DFT results

- Sc2Ge (space group P4/nmm), (101) facet, film 10.6 angstroms in thickness: hybrid DFT (HSE06) near-Fermi-level density of states (DOS, window half-width ≈ 0.2 eV) 0.680 states/eV per atom
- MnGeSe4 (space group P2/m), isolated sheet, 2L: TASK near-Fermi-level density of states (DOS, window half-width ≈ 0.2 eV) 0.155 states/eV per atom, spin polarisation in the vicinity of the Fermi level 43.80 %, largest local spin magnetic moment μ_spin 3.599 Bohr magnetons
- CaMgGa2Al (space group I-4m2), (100) facet, film 6.4 angstroms in thickness: DFT (r2SCAN) near-Fermi-level density of states (DOS, window half-width ≈ 0.2 eV) 0.630 states/eV per atom
- Ti4TaRu3Al2 (space group P4mm), (110) facet, film 4.3 angstroms in thickness: hybrid DFT (HSE06) near-Fermi-level density of states (DOS, window half-width ≈ 0.2 eV) 0.542 states/eV per atom
- AgZn4 (space group C2/m), (100) facet, film 11.8 angstroms in thickness: DFT (LDA) near-Fermi-level density of states (DOS, window half-width ≈ 0.2 eV) 0.279 states/eV per atom
- Sc2CoAs (space group Amm2): DFT (PBEsol) near-Fermi-level density of states (DOS, window half-width ≈ 0.2 eV) 0.722 states/eV per atom, Fermi velocity averaged over the Fermi surface 2.077 10⁵ m/s, G_Hill 56.50 GPa, Hill Young's modulus EH 145.1 GPa, Poisson's ratio from the Hill-averaged bulk and shear moduli 0.284, vL (polycrystal) 5.832 km s⁻¹
- NbVSb4 (space group Cm), (010) facet, film 3.6 angstroms in thickness: DFT (PBEsol) near-Fermi-level density of states (DOS, window half-width ≈ 0.2 eV) 0.799 states/eV per atom, spin polarisation in the vicinity of the Fermi level 20.50 %, largest local spin magnetic moment μ_spin 1.420 Bohr magnetons
- Co5Te6 (space group R-3), (10-11) facet, film 5.4 angstroms in thickness: DFT (r2SCAN) near-Fermi-level density of states (DOS, window half-width ≈ 0.2 eV) 0.857 states/eV per atom
- CaLa4Ag5 (space group P4/mmm), (110) facet, film 10.5 angstroms in thickness: HISS near-Fermi-level density of states (DOS, window half-width ≈ 0.2 eV) 0.733 states/eV per atom
- ordered Hf0.7Zr0.3 (space group Immm), (100) facet, film 9.6 angstroms in thickness: hybrid DFT (HSE06) near-Fermi-level density of states (DOS, window half-width ≈ 0.2 eV) 0.936 states/eV per atom
- BaLaAu4, (11-20) surface slab, film thickness ~7 Å, plane indexed on the ordered lattice: DFT (r2SCAN) (remark: doubtful) near-Fermi-level density of states (DOS, window half-width ≈ 0.2 eV) 0.517 states/eV per atom
- Hf6AlAs2 (space group P-62m): hybrid DFT (HSE06) near-Fermi-level density of states (DOS, window half-width ≈ 0.2 eV) 0.212 states/eV per atom
- V4AuCuC2 (space group P-6m2): hybrid DFT (HSE06) near-Fermi-level density of states (DOS, window half-width ≈ 0.2 eV) 0.529 states/eV per atom
- TaSnSe2 (space group P63/mmc), (11-20) surface, 8.5 Å film: v2-sregTM (remark: doubtful) near-Fermi-level density of states (DOS, window half-width ≈ 0.2 eV) 0.336 states/eV per atom
- Ca3Ir2Zn3 (space group Cmcm), (001) facet, film 22.2 angstroms in thickness: MGGAC near-Fermi-level density of states (DOS, window half-width ≈ 0.2 eV) 0.293 states/eV per atom
- Co2PtPd (space group P4/mmm), (110) facet, film 9.3 angstroms in thickness: DFT (PBEsol) near-Fermi-level density of states (DOS, window half-width ≈ 0.2 eV) 1.430 states/eV per atom, spin polarisation in the vicinity of the Fermi level -75.42 %, largest local spin magnetic moment μ_spin 2.077 Bohr magnetons
- Ru4RhAl5 (space group P4/m), (101) surface, 10.8 Å film: DFT (PBEsol) near-Fermi-level density of states (DOS, window half-width ≈ 0.2 eV) 0.841 states/eV per atom
- SrMg5Pd2 (space group Immm), (010) facet, film 8.2 angstroms in thickness: DFT (PBEsol) (remark: doubtful) near-Fermi-level density of states (DOS, window half-width ≈ 0.2 eV) 0.484 states/eV per atom
- ZrTa5Nb4 (space group P4/mmm), (101) facet, film 9.7 angstroms in thickness: hybrid DFT (HSE06) near-Fermi-level density of states (DOS, window half-width ≈ 0.2 eV) 0.798 states/eV per atom
- Sc5Pd4Au (space group P4/mmm): hybrid DFT (HSE06) near-Fermi-level density of states (DOS, window half-width ≈ 0.2 eV) 0.516 states/eV per atom
- CaInN (space group P4/nmm): optB88-vdW near-Fermi-level density of states (DOS, window half-width ≈ 0.2 eV) 0.126 states/eV per atom
- ScZr4In (space group Cmmm), (010) facet, film 7.1 angstroms in thickness: WC near-Fermi-level density of states (DOS, window half-width ≈ 0.2 eV) 1.883 states/eV per atom
- PdAu, (100) film, about 9 Å thick ({0001} on the underlying hexagonal axes), with Cu for the outermost Au: hybrid DFT (HSE06) near-Fermi-level density of states (DOS, window half-width ≈ 0.2 eV) 0.376 states/eV per atom
- SrCa2Ga2 (space group P4/mbm), (101) facet, film 7.7 angstroms in thickness: DFT (r2SCAN) (remark: doubtful) near-Fermi-level density of states (DOS, window half-width ≈ 0.2 eV) 0.583 states/eV per atom
- Mg3Ga (space group P-6m2), (11-20) surface, 7.9 Å film: DFT (r2SCAN) (remark: doubtful) near-Fermi-level density of states (DOS, window half-width ≈ 0.2 eV) 0.343 states/eV per atom
- ZrInSn (space group Cmcm), (001) facet, film 6.2 angstroms in thickness: DFT (PBEsol) near-Fermi-level density of states (DOS, window half-width ≈ 0.2 eV) 0.709 states/eV per atom
- Ru2RhPt (space group P4mm), (110) facet, film 7.6 angstroms in thickness: WC near-Fermi-level density of states (DOS, window half-width ≈ 0.2 eV) 1.305 states/eV per atom
- BaIr2In5 (space group Immm), (100) surface, 10.9 Å film: hybrid DFT (HSE06) near-Fermi-level density of states (DOS, window half-width ≈ 0.2 eV) 0.442 states/eV per atom
- ScPt2In (space group P4/mmm), (110) facet, film 17.0 angstroms in thickness: DFT (LDA) near-Fermi-level density of states (DOS, window half-width ≈ 0.2 eV) 0.431 states/eV per atom
- CoCu3Al4 (space group P4/mmm), (110) facet, film 10.3 angstroms in thickness: DFT (PBEsol) near-Fermi-level density of states (DOS, window half-width ≈ 0.2 eV) 0.368 states/eV per atom, spin polarisation in the vicinity of the Fermi level -2.61 %, largest local spin magnetic moment μ_spin 0.074 Bohr magnetons
- Y2Ni2Cu3 (space group C2/m), (100) surface, 13.2 Å film: DFT (PBEsol) near-Fermi-level density of states (DOS, window half-width ≈ 0.2 eV) 0.548 states/eV per atom
- TiSn2TaS8 (space group P2/m), isolated sheet, 3L: HSE06+D3(BJ) near-Fermi-level density of states (DOS, window half-width ≈ 0.2 eV) 0.124 states/eV per atom